{"compound": "underdense amorphous InGaZnO4 of density 5.24 g/cm³", "system": "O atom (bonded to 2 In and 1 Ga at 1.81 to 2.07 Å), defect-free quenched configuration #4", "method": "HSE06 on r2SCAN geometries", "remark": "such values missed their lab check; a learned potential made the glass", "oxygen-17 quadrupolar coupling C_Q [MHz]": 5.43}